| compound | symmetry | method | enthalpy of formation [eV atom⁻¹] |
|---|---|---|---|
| barium fluorogermanate | R-3m, rhombohedral | r2SCAN+rVV10 | -3.4 |